Relaxed structures from a DFT study of the reaction O-Zr(NMe2)3* + OH → O-Zr(NMe2)2(NMeCH2)* + H2O (hydrogen abstraction by a radical; following O-H* + Zr(NMe2)4 → O-Zr(NMe2)3* + HNMe2; the grafted Zr is bonded to one O and one OH of the surface) on α-cristobalite SiO2(101) with 4.9 single silanols per nm²

They can include metastable forms and reference structures, such as a clean host or a free molecule. Learned potentials proposed many of the starting structures, and made any amorphous part.

A slab (C6H32N3O64Si32Zr, net moment 1 μB), relaxed in r2SCAN+rVV10 with the first 40 atoms held:
138
Lattice="12.8567 0 0 -2.0524 12.6918 0 0 0 27.5" pbc="T T F"
H 7.08 2.814 6
H 3.353 5.987 6
H -0.375 9.16 6
H 8.755 12.333 6
H 1.73 0.184 6.474
H 10.859 3.357 6.474
H 7.132 6.53 6.474
H 3.405 9.703 6.474
O 5.86 1.102 7.332
O 2.133 4.275 7.332
O 11.262 7.448 7.332
O 7.535 10.621 7.332
Si 6.589 2.542 7.355
Si 2.862 5.715 7.355
Si -0.866 8.888 7.355
Si 8.264 12.061 7.355
Si 2.254 0.295 7.843
O 9.267 0.518 7.773
Si 11.383 3.467 7.843
O 5.539 3.691 7.773
Si 7.656 6.64 7.843
O 1.812 6.864 7.773
Si 3.929 9.813 7.843
O 10.941 10.037 7.773
O 0 2.816 7.898
O 9.129 5.989 7.898
O 5.402 9.162 7.898
O 1.675 12.335 7.898
Si 5.232 0.017 8.345
O 2.383 1.84 8.29
Si 1.505 3.19 8.345
O 11.512 5.013 8.29
Si 10.634 6.363 8.345
O 7.785 8.186 8.29
Si 6.907 9.536 8.345
O 4.058 11.358 8.29
O 7.806 2.577 8.414
O 4.078 5.75 8.414
O 0.351 8.923 8.414
O 9.481 12.096 8.414
Si 9.101 1.72 8.848
Si 5.382 4.896 8.847
O 10.409 2.669 8.867
O 6.681 5.855 8.86
Si 1.65 8.065 8.853
O 2.954 9.019 8.862
Si 10.777 11.237 8.853
O -0.777 12.192 8.864
O 5.301 0.652 9.82
O 10.659 6.995 9.828
O 6.906 10.198 9.82
O 1.522 3.747 9.869
O 8.867 1.148 10.344
O 5.219 4.334 10.343
O 1.457 7.485 10.346
O 10.549 10.673 10.35
Si 4.52 0.438 11.209
O 9.226 5.296 11.232
O 5.454 8.526 11.216
O 1.676 11.722 11.15
Si 0.892 3.526 11.341
Si 9.993 6.722 11.265
Si 6.245 9.934 11.262
O 0.015 2.155 11.352
O 3.574 1.706 11.472
O -0.075 4.788 11.649
O 8.956 7.914 11.604
O 5.211 11.122 11.646
Si 9.332 1.334 11.878
Si 5.662 4.567 11.881
Si 1.928 7.744 11.876
Si 11.043 10.839 11.884
O 10.778 0.654 12.101
O 3.394 7.117 12.136
O -0.338 10.237 12.068
O 7.129 3.944 12.154
O 2.05 9.313 12.208
O 9.488 2.886 12.293
O 5.795 6.137 12.255
Si 1.2 10.693 12.338
O -1.743 12.396 12.325
O 5.643 0.426 12.403
Si 12.312 1.069 12.404
Si 8.68 4.286 12.386
O 11.149 6.738 12.396
Si 4.938 7.497 12.366
O 7.419 9.934 12.376
O 1.999 3.458 12.518
Si 8.724 9.047 12.738
Si 4.939 12.28 12.732
O 8.256 0.582 12.834
Si 3.418 2.681 12.783
O 4.564 3.836 12.786
Si -0.352 5.931 12.76
O 0.877 6.975 12.841
O 10.006 10.029 12.834
O 1.451 11.397 13.736
O 8.934 4.988 13.839
O 5.147 8.213 13.82
O 12.459 1.738 13.895
O 3.501 1.818 14.105
H 9.85 4.975 14.148
O -0.686 5.238 14.2
H 6.052 8.194 14.163
O 8.361 8.333 14.158
O 4.528 11.645 14.191
H 8.675 7.43 14.285
H 4.638 10.697 14.337
H -0.168 4.459 14.427
H 11.868 1.389 14.567
Zr 4.389 0.1 14.975
H 1.755 0.735 14.993
H 5.166 3.332 15.105
H 2.48 9.812 15.409
H -0.473 11.1 15.444
C 5.972 2.805 15.587
N 2.187 0.373 15.842
N 5.863 1.475 15.801
H 7.945 1.095 15.871
H 6.874 3.335 15.876
C -0.556 11.835 16.243
C 7.047 0.937 16.48
H 2.584 2.321 16.505
C 2.575 10.096 16.459
H -1.615 12.024 16.46
N 2.59 11.539 16.615
H 4.883 12.563 16.657
C 2.081 1.424 16.863
H 3.497 9.642 16.855
H 1.736 9.628 17
H 1.034 1.661 17.088
H -0.08 11.434 17.137
H 7.197 1.443 17.441
H 2.561 1.082 17.779
C 2.676 11.901 18.008
H 4.806 0.293 18.121
H 3.559 11.451 18.489
H 1.801 11.556 18.586

A slab (C6H32N3O64Si32Zr, net moment 1 μB), relaxed in r2SCAN+rVV10 with the first 40 atoms held:
138
Lattice="12.8567 0 0 -2.0524 12.6918 0 0 0 27.5" pbc="T T F"
H 7.08 2.814 6
H 3.353 5.987 6
H -0.375 9.16 6
H 8.755 12.333 6
H 1.73 0.184 6.474
H 10.859 3.357 6.474
H 7.132 6.53 6.474
H 3.405 9.703 6.474
O 5.86 1.102 7.332
O 2.133 4.275 7.332
O 11.262 7.448 7.332
O 7.535 10.621 7.332
Si 6.589 2.542 7.355
Si 2.862 5.715 7.355
Si -0.866 8.888 7.355
Si 8.264 12.061 7.355
Si 2.254 0.295 7.843
O 9.267 0.518 7.773
Si 11.383 3.467 7.843
O 5.539 3.691 7.773
Si 7.656 6.64 7.843
O 1.812 6.864 7.773
Si 3.929 9.813 7.843
O 10.941 10.037 7.773
O 0 2.816 7.898
O 9.129 5.989 7.898
O 5.402 9.162 7.898
O 1.675 12.335 7.898
Si 5.232 0.017 8.345
O 2.383 1.84 8.29
Si 1.505 3.19 8.345
O 11.512 5.013 8.29
Si 10.634 6.363 8.345
O 7.785 8.186 8.29
Si 6.907 9.536 8.345
O 4.058 11.358 8.29
O 7.806 2.577 8.414
O 4.078 5.75 8.414
O 0.351 8.923 8.414
O 9.481 12.096 8.414
Si 9.101 1.72 8.846
Si 5.382 4.895 8.847
O 10.409 2.669 8.867
O 6.681 5.854 8.86
Si 1.651 8.065 8.853
O 2.954 9.019 8.862
Si 10.778 11.238 8.854
O -0.776 12.192 8.864
O 5.3 0.657 9.817
O 10.661 6.997 9.827
O 6.899 10.196 9.822
O 1.523 3.752 9.866
O 8.868 1.144 10.34
O 5.218 4.328 10.343
O 1.461 7.484 10.348
O 10.552 10.676 10.352
Si 4.523 0.44 11.208
O 9.226 5.301 11.229
O 5.459 8.524 11.23
O 1.691 11.717 11.151
Si 0.897 3.531 11.34
Si 9.995 6.727 11.264
Si 6.246 9.934 11.269
O 0.03 2.155 11.355
O 3.565 1.699 11.471
O -0.077 4.788 11.648
O 8.959 7.919 11.605
O 5.212 11.121 11.663
Si 9.34 1.333 11.871
Si 5.666 4.554 11.881
Si 1.932 7.741 11.878
Si 11.051 10.841 11.884
O 10.788 0.653 12.09
O 3.397 7.112 12.141
O -0.329 10.24 12.065
O 7.137 3.936 12.154
O 2.055 9.31 12.211
O 9.501 2.887 12.277
O 5.793 6.123 12.253
Si 1.21 10.692 12.34
O -1.735 12.397 12.328
O 5.652 0.445 12.395
Si 12.318 1.07 12.404
Si 8.689 4.283 12.377
O 11.15 6.739 12.395
Si 4.942 7.487 12.374
O 7.426 9.94 12.376
O 2.011 3.476 12.511
Si 8.73 9.053 12.739
Si 4.941 12.292 12.736
O 8.264 0.587 12.829
Si 3.415 2.674 12.783
O 4.588 3.804 12.796
Si -0.352 5.93 12.76
O 0.879 6.972 12.841
O 10.015 10.03 12.836
O 1.46 11.396 13.737
O 8.937 4.975 13.836
O 5.158 8.185 13.834
O 12.453 1.738 13.896
O 3.468 1.808 14.105
H 9.853 4.961 14.149
O -0.687 5.235 14.199
H 6.067 8.175 14.166
O 8.365 8.339 14.159
O 4.504 11.686 14.198
H 8.695 7.443 14.295
H -0.175 4.452 14.422
H 4.67 10.761 14.41
H 11.84 1.409 14.557
Zr 4.385 0.105 14.984
H 1.726 0.667 14.989
H 6.523 3.294 15.017
H 4.796 3.251 15.391
H 2.524 9.837 15.395
H -0.428 11.023 15.423
C 5.775 2.937 15.736
N 2.172 0.311 15.833
N 5.831 1.478 15.877
C -0.531 11.749 16.228
C 2.629 10.112 16.447
C 6.965 1.071 16.478
H 2.482 2.271 16.505
H -1.593 11.903 16.451
H 7.128 0.015 16.64
N 2.632 11.553 16.62
H 5.984 3.413 16.701
H 7.697 1.794 16.823
H 3.561 9.664 16.828
C 2.036 1.346 16.867
H 1.803 9.628 16.993
H 0.984 1.525 17.122
H -0.038 11.357 17.116
H 2.56 1.022 17.767
C 2.732 11.897 18.017
H 4.876 0.286 18.141
H 3.614 11.433 18.485
H 1.858 11.55 18.595

A slab (C6H32N3O64Si32Zr, net moment 1 μB), relaxed in r2SCAN+rVV10 with the first 40 atoms held:
138
Lattice="12.8567 0 0 -2.0524 12.6918 0 0 0 27.5" pbc="T T F"
H 7.08 2.814 6
H 3.353 5.987 6
H -0.375 9.16 6
H 8.755 12.333 6
H 1.73 0.184 6.474
H 10.859 3.357 6.474
H 7.132 6.53 6.474
H 3.405 9.703 6.474
O 5.86 1.102 7.332
O 2.133 4.275 7.332
O 11.262 7.448 7.332
O 7.535 10.621 7.332
Si 6.589 2.542 7.355
Si 2.862 5.715 7.355
Si -0.866 8.888 7.355
Si 8.264 12.061 7.355
Si 2.254 0.295 7.843
O 9.267 0.518 7.773
Si 11.383 3.467 7.843
O 5.539 3.691 7.773
Si 7.656 6.64 7.843
O 1.812 6.864 7.773
Si 3.929 9.813 7.843
O 10.941 10.037 7.773
O 0 2.816 7.898
O 9.129 5.989 7.898
O 5.402 9.162 7.898
O 1.675 12.335 7.898
Si 5.232 0.017 8.345
O 2.383 1.84 8.29
Si 1.505 3.19 8.345
O 11.512 5.013 8.29
Si 10.634 6.363 8.345
O 7.785 8.186 8.29
Si 6.907 9.536 8.345
O 4.058 11.358 8.29
O 7.806 2.577 8.414
O 4.078 5.75 8.414
O 0.351 8.923 8.414
O 9.481 12.096 8.414
Si 9.1 1.72 8.845
Si 5.381 4.894 8.85
O 10.409 2.668 8.867
O 6.681 5.852 8.861
Si 1.65 8.066 8.856
O 2.955 9.017 8.863
Si 10.777 11.238 8.852
O -0.776 12.191 8.865
O 5.307 0.664 9.81
O 10.664 6.992 9.828
O 6.895 10.188 9.827
O 1.542 3.752 9.867
O 8.86 1.143 10.335
O 5.21 4.329 10.346
O 1.455 7.504 10.358
O 10.543 10.68 10.351
O 1.739 11.684 11.137
Si 4.544 0.422 11.204
O 9.233 5.282 11.224
O 5.486 8.488 11.239
O 0.052 2.136 11.325
Si 0.924 3.51 11.341
Si 10.003 6.708 11.266
Si 6.256 9.908 11.278
O 3.562 1.659 11.471
O 8.967 7.896 11.615
O -0.053 4.764 11.657
O 5.211 11.078 11.692
Si 9.352 1.321 11.861
Si 5.655 4.527 11.889
Si 1.926 7.744 11.893
Si 11.052 10.837 11.881
O -0.324 10.243 12.04
O 10.804 0.646 12.05
O 7.137 3.923 12.144
O 3.392 7.113 12.137
O 9.502 2.872 12.281
O 5.77 6.091 12.289
O 2.046 9.306 12.262
Si 1.209 10.699 12.337
O -1.737 12.387 12.347
O 5.695 0.446 12.366
Si 12.328 1.069 12.383
Si 8.689 4.268 12.373
O 11.161 6.712 12.394
Si 4.938 7.469 12.384
O 7.442 9.923 12.378
O 2.024 3.431 12.524
Si 8.745 9.035 12.744
Si 4.962 12.28 12.735
O 8.301 0.551 12.826
Si 3.42 2.612 12.8
O 4.6 3.741 12.8
Si -0.341 5.905 12.764
O 10.03 10.013 12.837
O 0.879 6.959 12.85
O 1.414 11.459 13.714
O 8.935 4.963 13.832
O 5.141 8.18 13.84
O 12.431 1.783 13.856
O 3.49 1.719 14.102
H 9.854 4.957 14.136
O -0.675 5.199 14.199
H 6.048 8.186 14.175
O 8.388 8.325 14.169
O 4.539 11.712 14.222
H 6.204 2.495 14.268
H 8.688 7.417 14.287
H -0.234 4.357 14.357
H 4.545 10.758 14.37
H 11.904 1.377 14.548
H -0.927 11.99 14.949
Zr 4.384 0 15.086
C 6.427 2.334 15.313
H 2.177 1.313 15.604
H 7.181 2.946 15.798
H 0.869 10.051 15.773
N 5.732 1.409 16.003
C -0.844 12.259 16.001
N 2.34 0.487 16.183
H 0.274 0.029 16.341
H 2.196 9.007 16.272
N 2.603 11.073 16.378
C 1.685 9.956 16.489
H -0.678 11.358 16.588
H 4.221 9.826 16.887
H 4.567 11.558 16.968
C 3.798 10.808 17.154
C 6.072 1.36 17.421
H 1.256 9.862 17.501
C 2.486 0.894 17.585
H 7.133 1.127 17.574
H 3.234 1.683 17.656
H 5.48 0.605 17.938
H 5.872 2.33 17.889
H 1.539 1.26 17.997
H 2.82 0.037 18.171
H 3.604 10.781 18.238

A slab (C6H33N3O64Si32Zr), relaxed in r2SCAN+rVV10 with the first 40 atoms held:
139
Lattice="12.8567 0 0 -2.0524 12.6918 0 0 0 30" pbc="T T F"
H 7.08 2.814 6
H 3.353 5.987 6
H -0.375 9.16 6
H 8.755 12.333 6
H 1.73 0.184 6.474
H 10.859 3.357 6.474
H 7.132 6.53 6.474
H 3.405 9.703 6.474
O 5.86 1.102 7.332
O 2.133 4.275 7.332
O 11.262 7.448 7.332
O 7.535 10.621 7.332
Si 6.589 2.542 7.355
Si 2.862 5.715 7.355
Si -0.866 8.888 7.355
Si 8.264 12.061 7.355
Si 2.254 0.295 7.843
O 9.267 0.518 7.774
Si 11.383 3.467 7.843
O 5.539 3.691 7.774
Si 7.656 6.64 7.843
O 1.812 6.864 7.774
Si 3.929 9.813 7.843
O 10.941 10.037 7.774
O 0 2.816 7.898
O 9.129 5.989 7.898
O 5.402 9.162 7.898
O 1.675 12.335 7.898
Si 5.232 0.017 8.345
O 2.383 1.84 8.29
Si 1.505 3.19 8.345
O 11.512 5.013 8.29
Si 10.634 6.363 8.345
O 7.785 8.186 8.29
Si 6.907 9.536 8.345
O 4.058 11.358 8.29
O 7.806 2.577 8.414
O 4.078 5.75 8.414
O 0.351 8.923 8.414
O 9.481 12.096 8.414
Si 9.107 1.72 8.852
O 10.407 2.678 8.864
Si 5.378 4.892 8.852
O 6.68 5.849 8.863
Si 1.651 8.063 8.851
O 2.952 9.021 8.863
Si 10.779 11.238 8.852
O -0.776 12.193 8.864
O 5.229 0.682 9.815
O 1.524 3.828 9.824
O 10.658 7.001 9.826
O 6.912 10.186 9.825
O 1.472 7.458 10.339
O 10.571 10.661 10.347
O 8.938 1.144 10.356
O 5.197 4.319 10.352
O 9.2 5.34 11.243
O 5.48 8.509 11.239
O 1.728 11.709 11.209
Si 4.548 0.44 11.257
O 0.077 2.166 11.253
Si 0.859 3.586 11.268
Si 9.989 6.755 11.266
Si 6.262 9.925 11.272
O 3.553 1.649 11.638
O -0.165 4.796 11.593
O 8.97 7.963 11.599
O 5.232 11.112 11.654
Si 9.413 1.359 11.891
Si 5.667 4.53 11.887
Si 1.941 7.697 11.871
Si 11.079 10.856 11.875
O 7.137 3.915 12.143
O 3.412 7.088 12.148
O -0.311 10.231 12.076
O 10.879 0.754 12.171
O 2.064 9.266 12.198
O 9.515 2.923 12.271
O 5.798 6.097 12.258
Si 1.233 10.649 12.348
O -1.661 12.42 12.259
O 5.749 0.463 12.351
Si 12.437 1.116 12.393
O 2.009 3.621 12.399
Si 8.682 4.3 12.38
O 11.144 6.775 12.399
Si 4.958 7.469 12.376
O 7.432 9.955 12.389
Si -0.381 5.919 12.741
Si 8.752 9.088 12.744
Si 5.004 12.298 12.724
O 8.346 0.571 12.827
Si 3.333 2.771 12.802
O 4.615 3.766 12.841
O 0.885 6.922 12.826
O 10.029 10.075 12.835
O 8.906 4.983 13.846
O 5.196 8.156 13.839
O 1.516 11.295 13.774
O -0.167 1.782 13.859
H 6.114 8.145 14.148
H 0.752 1.779 14.168
O 3.001 2.124 14.233
H 9.813 4.943 14.18
O -0.718 5.202 14.166
O 8.393 8.368 14.163
O 4.627 11.668 14.203
H -0.303 4.35 14.339
H 8.76 7.491 14.316
H 4.938 10.778 14.413
H 6.375 1.539 14.494
H 3.716 1.681 14.822
H -0.369 12.457 15.118
H 5.776 2.921 15.393
C 6.017 1.852 15.472
Zr 2.415 11.7 15.52
N 4.837 1.092 15.888
H 3.67 8.206 15.933
H 2.034 8.876 15.876
H -1.293 11.31 16.095
C -0.509 12.08 16.134
H 6.843 1.754 16.189
C 2.981 8.902 16.427
N 3.515 10.253 16.46
H 5.546 9.702 16.701
N 0.734 11.544 16.66
H 1.162 0.215 16.753
H 4.06 2.759 16.939
C 4.306 1.702 17.111
H 5.15 11.372 17.149
C 4.776 10.344 17.159
H 3.403 1.187 17.437
H 2.778 8.526 17.44
H 5.037 1.668 17.93
H -0.198 10.192 17.988
C 0.56 10.989 17.983
H 4.684 10.032 18.209
H 1.499 10.574 18.348
H 0.225 11.755 18.699

A slab (C6H34N3O65Si32Zr, net moment 1 μB), relaxed in r2SCAN+rVV10 with the first 40 atoms held:
141
Lattice="12.8567 0 0 -2.0524 12.6918 0 0 0 30" pbc="T T F"
H 7.08 2.814 6
H 3.353 5.987 6
H -0.375 9.16 6
H 8.755 12.333 6
H 1.73 0.184 6.474
H 10.859 3.357 6.474
H 7.132 6.53 6.474
H 3.405 9.703 6.474
O 5.86 1.102 7.332
O 2.133 4.275 7.332
O 11.262 7.448 7.332
O 7.535 10.621 7.332
Si 6.589 2.542 7.355
Si 2.862 5.715 7.355
Si -0.866 8.888 7.355
Si 8.264 12.061 7.355
Si 2.254 0.295 7.843
O 9.267 0.518 7.774
Si 11.383 3.467 7.843
O 5.539 3.691 7.774
Si 7.656 6.64 7.843
O 1.812 6.864 7.774
Si 3.929 9.813 7.843
O 10.941 10.037 7.774
O 0 2.816 7.898
O 9.129 5.989 7.898
O 5.402 9.162 7.898
O 1.675 12.335 7.898
Si 5.232 0.017 8.345
O 2.383 1.84 8.29
Si 1.505 3.19 8.345
O 11.512 5.013 8.29
Si 10.634 6.363 8.345
O 7.785 8.186 8.29
Si 6.907 9.536 8.345
O 4.058 11.358 8.29
O 7.806 2.577 8.414
O 4.078 5.75 8.414
O 0.351 8.923 8.414
O 9.481 12.096 8.414
Si 1.653 8.063 8.844
Si 9.111 1.723 8.852
O 10.405 2.684 8.862
Si 5.374 4.887 8.859
O 6.676 5.848 8.861
O 2.951 9.024 8.863
Si 10.785 11.237 8.857
O -0.776 12.197 8.861
O 5.214 0.668 9.821
O 1.496 3.896 9.781
O 10.639 7.01 9.825
O 6.895 10.176 9.831
O 1.474 7.451 10.326
O 8.983 1.154 10.366
O 5.187 4.296 10.35
O 10.636 10.654 10.36
O 0.038 2.288 11.245
Si 0.818 3.711 11.223
O 9.053 5.467 11.249
Si 4.49 0.559 11.262
Si 9.918 6.835 11.25
O 5.38 8.619 11.316
Si 6.21 10.004 11.277
O 1.629 11.848 11.323
O 3.543 1.818 11.544
O -0.233 4.917 11.499
O 8.953 8.1 11.543
O 5.227 11.255 11.585
Si 9.424 1.461 11.899
Si 5.583 4.554 11.902
Si 1.885 7.756 11.858
Si 11.062 10.948 11.901
O 1.998 9.34 12.11
O 9.466 3.043 12.2
O 7.06 3.969 12.221
O 5.72 6.146 12.166
O 3.337 7.158 12.233
O -1.705 12.526 12.178
O 10.881 0.914 12.297
O 1.986 3.835 12.311
O -0.345 10.354 12.288
O 5.698 0.546 12.364
Si 12.466 1.248 12.423
Si 8.601 4.391 12.38
O 11.044 6.82 12.416
Si 4.899 7.508 12.403
O 7.371 10.037 12.409
Si 1.229 10.729 12.427
Si -0.451 5.982 12.696
Si 8.715 9.185 12.721
Si 4.989 12.422 12.669
O 8.327 0.689 12.828
Si 3.207 2.851 12.797
O 0.782 7.027 12.8
O 9.965 10.201 12.842
O 4.529 3.835 12.881
O 0.016 1.881 13.856
O 8.881 5.044 13.854
O 5.178 8.072 13.908
O 1.682 11.226 13.89
H 1.004 1.929 14.03
O 2.749 2.108 14.099
H 9.806 5.013 14.136
O -0.73 5.207 14.105
H 6.112 8.166 14.142
O 8.384 8.415 14.124
H -0.312 4.344 14.223
H 8.74 7.525 14.229
O 4.674 11.749 14.162
H 6.028 1.749 14.507
H 1.339 8.781 14.72
H 5.44 11.489 14.685
H 2.585 7.517 14.832
H 3.76 1.405 15.056
C 2.058 8.306 15.382
H -0.322 10.904 15.358
C 5.674 1.91 15.523
H 5.435 2.974 15.623
Zr 2.729 11.471 15.585
N 4.479 1.089 15.783
N 3.005 9.259 15.897
H 6.469 1.656 16.228
H 1.516 7.813 16.201
H 4.401 7.805 16.404
C -0.212 10.749 16.43
H -0.474 9.707 16.665
C 3.885 8.657 16.863
N 1.135 11.056 16.863
H -0.939 11.388 16.95
O 4.179 11.711 16.916
C 3.899 1.469 17.081
H 3.761 2.554 17.133
H 2.93 0.988 17.202
H 4.608 9.381 17.227
H 4.964 12.07 17.325
H 3.308 8.265 17.713
H 4.556 1.155 17.896
C 1.292 10.871 18.288
H 1.045 9.839 18.579
H 2.316 11.084 18.593
H 0.613 11.531 18.847

A slab (C6H32N3O64Si32Zr, net moment 1 μB), relaxed in r2SCAN+rVV10 with the first 40 atoms held:
138
Lattice="12.8567 0 0 -2.0524 12.6918 0 0 0 30" pbc="T T F"
H 7.08 2.814 6
H 3.353 5.987 6
H -0.375 9.16 6
H 8.755 12.333 6
H 1.73 0.184 6.474
H 10.859 3.357 6.474
H 7.132 6.53 6.474
H 3.405 9.703 6.474
O 5.86 1.102 7.332
O 2.133 4.275 7.332
O 11.262 7.448 7.332
O 7.535 10.621 7.332
Si 6.589 2.542 7.355
Si 2.862 5.715 7.355
Si -0.866 8.888 7.355
Si 8.264 12.061 7.355
Si 2.254 0.295 7.843
O 9.267 0.518 7.774
Si 11.383 3.467 7.843
O 5.539 3.691 7.774
Si 7.656 6.64 7.843
O 1.812 6.864 7.774
Si 3.929 9.813 7.843
O 10.941 10.037 7.774
O 0 2.816 7.898
O 9.129 5.989 7.898
O 5.402 9.162 7.898
O 1.675 12.335 7.898
Si 5.232 0.017 8.345
O 2.383 1.84 8.29
Si 1.505 3.19 8.345
O 11.512 5.013 8.29
Si 10.634 6.363 8.345
O 7.785 8.186 8.29
Si 6.907 9.536 8.345
O 4.058 11.358 8.29
O 7.806 2.577 8.414
O 4.078 5.75 8.414
O 0.351 8.923 8.414
O 9.481 12.096 8.414
Si 9.101 1.72 8.848
Si 5.382 4.896 8.847
O 10.409 2.669 8.867
O 6.681 5.855 8.86
Si 1.65 8.065 8.853
O 2.954 9.019 8.862
Si 10.777 11.237 8.853
O -0.777 12.192 8.864
O 5.301 0.652 9.82
O 10.659 6.995 9.828
O 6.906 10.198 9.82
O 1.522 3.747 9.869
O 8.867 1.148 10.344
O 5.219 4.334 10.343
O 1.457 7.485 10.346
O 10.549 10.673 10.35
Si 4.52 0.438 11.209
O 9.227 5.295 11.232
O 5.454 8.526 11.216
O 1.676 11.722 11.151
Si 0.892 3.526 11.341
Si 9.993 6.722 11.265
Si 6.245 9.934 11.262
O 0.016 2.155 11.352
O 3.574 1.706 11.472
O -0.076 4.788 11.649
O 8.955 7.914 11.604
O 5.211 11.122 11.646
Si 9.332 1.334 11.878
Si 5.662 4.567 11.882
Si 1.928 7.744 11.876
Si 11.043 10.839 11.884
O 10.778 0.654 12.102
O 3.394 7.117 12.136
O -0.338 10.237 12.068
O 7.129 3.944 12.154
O 2.05 9.313 12.208
O 9.488 2.886 12.293
O 5.795 6.137 12.255
Si 1.2 10.693 12.338
O -1.743 12.396 12.325
O 5.643 0.426 12.403
Si 12.312 1.069 12.404
Si 8.68 4.286 12.386
O 11.149 6.738 12.395
Si 4.938 7.497 12.366
O 7.419 9.934 12.376
O 1.999 3.458 12.518
Si 8.724 9.047 12.738
Si 4.939 12.28 12.732
O 8.256 0.581 12.834
Si 3.418 2.681 12.783
O 4.564 3.836 12.786
Si -0.352 5.931 12.76
O 0.877 6.975 12.841
O 10.006 10.028 12.834
O 1.451 11.396 13.736
O 8.934 4.988 13.839
O 5.147 8.213 13.82
O 12.459 1.737 13.895
O 3.5 1.818 14.105
H 9.85 4.975 14.148
O -0.686 5.238 14.2
H 6.051 8.194 14.163
O 8.361 8.333 14.158
O 4.528 11.645 14.191
H 8.674 7.429 14.285
H 4.638 10.696 14.336
H -0.169 4.459 14.427
H 11.867 1.39 14.567
Zr 4.388 0.1 14.975
H 1.754 0.736 14.993
H 5.164 3.332 15.106
H 2.48 9.812 15.411
H -0.475 11.101 15.444
C 5.971 2.805 15.587
N 2.186 0.374 15.842
N 5.863 1.476 15.801
H 7.944 1.092 15.866
H 6.873 3.336 15.875
C -0.558 11.836 16.243
C 7.048 0.938 16.478
H 2.586 2.32 16.506
C 2.574 10.097 16.461
H -1.616 12.025 16.46
N 2.589 11.539 16.616
H 4.882 12.564 16.658
C 2.08 1.424 16.863
H 3.496 9.643 16.858
H 1.734 9.629 17.002
H 1.033 1.663 17.088
H -0.082 11.435 17.136
H 7.202 1.446 17.437
H 2.56 1.081 17.779
C 2.675 11.903 18.009
H 4.805 0.295 18.12
H 3.557 11.454 18.491
H 1.799 11.559 18.587

A slab (C6H32N3O64Si32Zr, net moment 1 μB), relaxed in r2SCAN+rVV10 with the first 40 atoms held:
138
Lattice="12.8567 0 0 -2.0524 12.6918 0 0 0 30" pbc="T T F"
H 7.08 2.814 6
H 3.353 5.987 6
H -0.375 9.16 6
H 8.755 12.333 6
H 1.73 0.184 6.474
H 10.859 3.357 6.474
H 7.132 6.53 6.474
H 3.405 9.703 6.474
O 5.86 1.102 7.332
O 2.133 4.275 7.332
O 11.262 7.448 7.332
O 7.535 10.621 7.332
Si 6.589 2.542 7.355
Si 2.862 5.715 7.355
Si -0.866 8.888 7.355
Si 8.264 12.061 7.355
Si 2.254 0.295 7.843
O 9.267 0.518 7.774
Si 11.383 3.467 7.843
O 5.539 3.691 7.774
Si 7.656 6.64 7.843
O 1.812 6.864 7.774
Si 3.929 9.813 7.843
O 10.941 10.037 7.774
O 0 2.816 7.898
O 9.129 5.989 7.898
O 5.402 9.162 7.898
O 1.675 12.335 7.898
Si 5.232 0.017 8.345
O 2.383 1.84 8.29
Si 1.505 3.19 8.345
O 11.512 5.013 8.29
Si 10.634 6.363 8.345
O 7.785 8.186 8.29
Si 6.907 9.536 8.345
O 4.058 11.358 8.29
O 7.806 2.577 8.414
O 4.078 5.75 8.414
O 0.351 8.923 8.414
O 9.481 12.096 8.414
Si 9.101 1.72 8.846
Si 5.382 4.895 8.847
O 10.409 2.669 8.867
O 6.681 5.854 8.86
Si 1.651 8.065 8.853
O 2.954 9.019 8.862
Si 10.778 11.238 8.854
O -0.776 12.192 8.864
O 5.3 0.657 9.817
O 10.661 6.998 9.827
O 6.899 10.197 9.822
O 1.523 3.752 9.866
O 8.868 1.144 10.34
O 5.219 4.328 10.343
O 1.461 7.484 10.348
O 10.552 10.676 10.352
Si 4.522 0.441 11.208
O 9.226 5.301 11.229
O 5.459 8.524 11.229
O 1.689 11.718 11.152
Si 0.897 3.531 11.34
Si 9.995 6.727 11.265
Si 6.245 9.935 11.269
O 0.028 2.155 11.355
O 3.566 1.701 11.47
O -0.077 4.788 11.648
O 8.959 7.919 11.605
O 5.212 11.121 11.661
Si 9.339 1.333 11.872
Si 5.665 4.555 11.881
Si 1.932 7.742 11.878
Si 11.05 10.842 11.885
O 10.787 0.654 12.091
O 3.396 7.113 12.141
O -0.33 10.241 12.066
O 7.136 3.937 12.155
O 2.054 9.311 12.21
O 9.5 2.887 12.278
O 5.793 6.125 12.253
Si 1.209 10.693 12.341
O -1.735 12.398 12.328
O 5.651 0.444 12.395
Si 12.317 1.071 12.404
Si 8.689 4.284 12.378
O 11.15 6.739 12.396
Si 4.942 7.489 12.374
O 7.425 9.94 12.376
O 2.01 3.476 12.511
Si 8.729 9.053 12.739
Si 4.94 12.292 12.735
O 8.263 0.586 12.829
Si 3.415 2.676 12.783
O 4.587 3.807 12.796
Si -0.352 5.931 12.76
O 0.879 6.973 12.841
O 10.014 10.031 12.836
O 1.459 11.397 13.737
O 8.938 4.976 13.837
O 5.157 8.188 13.833
O 12.452 1.739 13.896
O 3.469 1.81 14.104
H 9.854 4.963 14.148
O -0.687 5.236 14.199
H 6.066 8.177 14.166
O 8.364 8.34 14.159
O 4.503 11.683 14.197
H 8.694 7.444 14.296
H -0.175 4.452 14.422
H 4.665 10.756 14.405
H 11.838 1.411 14.557
Zr 4.385 0.106 14.984
H 1.727 0.667 14.986
H 6.531 3.294 15.02
H 4.803 3.251 15.385
H 2.521 9.838 15.4
H -0.425 11.024 15.43
C 5.781 2.936 15.734
N 2.172 0.315 15.832
N 5.836 1.477 15.871
C -0.532 11.754 16.231
H -1.595 11.909 16.449
C 6.972 1.067 16.467
H 2.48 2.278 16.494
C 2.626 10.114 16.451
H 7.134 0.011 16.629
N 2.631 11.556 16.621
H 5.985 3.409 16.7
H 7.71 1.788 16.803
H 3.557 9.665 16.833
C 2.035 1.354 16.861
H 1.798 9.633 16.998
H 0.982 1.534 17.113
H -0.042 11.368 17.123
H 2.557 1.035 17.762
C 2.731 11.904 18.017
H 4.876 0.293 18.138
H 3.613 11.44 18.487
H 1.856 11.56 18.596
